Task: estimate the optB88-vdW//rev-vdW-DF2 result for the O2 adsorbate on the Ir(111) slab with a pre-existing adlayer of 1.2 Cp rings/nm² (1.61 nm² cell) (remark: the same calculation in rev-vdW-DF2 missed its lab check on clean surfaces; the clean surface's cell may differ in width).
Answer: ΔE_ads relative to the clean surface (positive = weaker adsorption) -0.05 eV